First-principles data

Within LAK on r²SCAN geometries, an O atom (neighbours Ga at 1.88 Å (which has 4 O), Ga at 1.91 Å (4 O), Zn at 2.06 Å (4 O), Zn at 2.40 Å (4 O); 2.29 Å from the defect) at an O vacancy (charge 0; the missing O was bonded to 1 In, 1 Ga and 1 Zn; nearest metals Zn at 2.2 Å, In at 2.2 Å, Ga at 2.6 Å, Zn at 3.2 Å and Zn at 3.3 Å) in amorphous InGaZnO4 of low density (5.53 g/cm³) (remark: such values missed their lab check; a learned potential made the glass; it may ionize in a larger cell) is found to have a ¹⁷O quadrupolar coupling constant C_Q of 2.50 MHz and a η (EFG) of 0.15.